First-principles data

When the band of the Si-O stretch of OH bonded to Si (mixed with the motion of the slab's own bonds; bend of OH bonded to Si; 7 modes per cell) at the reacting site after the step O-H* + RuCpEt(CO)2 → O-Ru(C5H5)(CO)2* + C2H6 on alpha-cristobalite SiO2 (101) surface carrying 4.9 × 10¹⁴ single silanols/cm² (1.6 nm² surface cell) is calculated with r²SCAN+rVV10 (remark: not checked against measurements; the product may have lower forms), the out-of-plane IR intensity per cell is 370 km/mol.